{"formula": "SiOCH, modeled as methylated amorphous SiO₂ with 2.8 Si-CH₃ and 1.4 OH per nm²", "case": "reaction O-H* + Mo(C6H6)2 → O-Mo(C6H6)(C6H6·H)*, 1.45 nm² supercell, gas pressure 10 Pa", "xc": "transition-state theory on rev-vdW-DF2//r2SCAN+rVV10", "remark": "this method missed its lab check on sticking probabilities; a lower path may exist; a structure isn't fully relaxed; one patch of a glass that a learned potential made; the product can fall back, so it assumes a further step that takes 1 s; the slab may have a lower form", "log10 of net reaction events per site per second at 150 °C, disregarding competing reactions": -10.5, "log10 of net reaction events per site per second at 250 °C, disregarding competing reactions": -11.0, "log10 of net reaction events per site per second at 350 °C, disregarding competing reactions": -11.5, "log10 of net reaction events per site per second at 450 °C, disregarding competing reactions": -11.8}
{"formula": "a-Si₃N₄ with 4.3 NH₂/nm² and 4.3 NH/nm²", "case": "reaction C2H3O2* + H2 → AcOH + H* at a full inhibitor layer of acetic acid (bound by AcOH + NH2* → C2H3O2* + NH3; 4.3 per nm²), 1.16 nm² supercell, gas pressure 10 Pa", "xc": "transition-state theory on r2SCAN+rVV10", "remark": "this method missed its lab check on layers' densities and losses; its edge-sharing tetrahedra may be unusually reactive; one patch of a glass that a learned potential made; the loss may only thin the layer; the slab has a lower form", "log10 of net reaction events per site per second at 150 °C, disregarding competing reactions": -21.7, "log10 of net reaction events per site per second at 250 °C, disregarding competing reactions": -17.2, "log10 of net reaction events per site per second at 350 °C, disregarding competing reactions": -14.2, "log10 of net reaction events per site per second at 450 °C, disregarding competing reactions": -12.0}